DFT results

| crystal | case | theory | result |
|---|---|---|---|
| zinc-blende ZnTe | C_Te, in the q = -2 charge state | DFT (PBEsol) | on-site force constant of C (in any direction) 14.7 eV/Å² |
| beta-trisilicon tetranitride | C_N, Wyckoff 2c N site on the threefold axis, charge state +1, C displaced off the site | DFT (PBEsol) | on-site force constant of C (softest direction) 14.7 eV/Å²; on-site force constant of C (intermediate direction) 27.9 eV/Å²; on-site force constant of C (stiffest direction) 27.9 eV/Å² |